Simulation summary

Task: estimate the harmonic transition-state theory on r2SCAN+rVV10//rev-vdW-DF2 result for the elementary step N₂H₄* ⟶ NH₂NH* + H* on a Ru(0001) surface precovered with 2,4-dimethylpentadienyl (C7H11) at 1.3 nm⁻² (1.59 nm² cell, dmpd: 2,4-dimethylpentadienyl) (remark: the same calculation in rev-vdW-DF2 missed its lab check on clean surfaces' barriers; any barrier to entering the layer is left out).
Answer: log10 of the reaction probability per collision from the gas (300 °C, if the layer doesn't block it) 0.0